ScNiCuZn (space group F-43m) / HSE06 / near-Fermi-level density of states (DOS, window half-width ≈ 0.2 eV): 0.448 states/eV per atom / mean Fermi velocity ⟨vF⟩: 6.953 10⁵ m/s
ZrGa2Al (space group I-4m2) / SevenNet-l3i5 (machine-learned potential) / atomic volume: 18 Å^3/atom